DFT results

Formula  Functional  Remark  Exchange rate per path with a surface atom at 25 °C [s⁻¹]  Exchange rate per path with a surface atom at 100 °C [s⁻¹]  Exchange rate per path with a surface atom at 250 °C [s⁻¹]  Exchange rate per path with a surface atom at 400 °C [s⁻¹]
single Ru adatom on the Cu(111) surface whose outermost layer is one-quarter Ir  transition-state theory on RPBE with r2SCAN+rVV10's prefactor  not checked against measurements; the added element's arrangement is assumed; the prefactor is assumed, and may be tenfold off  0.0039  3.5  8100  600000
a single Co adatom on Mo(110) with Ni in a quarter of its top layer  transition-state theory on PBEsol with r2SCAN+rVV10's prefactor  not checked against measurements; the added element's arrangement is assumed; the prefactor is assumed, and may be tenfold off  5.6  1400  780000  2.6e+07
a single Ru adatom on Ta(110) with Ir in a quarter of its top layer  transition-state theory on r2SCAN+rVV10  not checked against measurements; the added element's arrangement is assumed; the prefactor is assumed, and may be tenfold off  0.087  45  56000  2.9e+06
a single Au adatom on one layer of pseudomorphic Au on W(110)  transition-state theory on RPBE with r2SCAN+rVV10's prefactor  not checked against measurements; the added element's arrangement is assumed; the prefactor is assumed, and may be tenfold off  13000  510000  3.3e+07  3.3e+08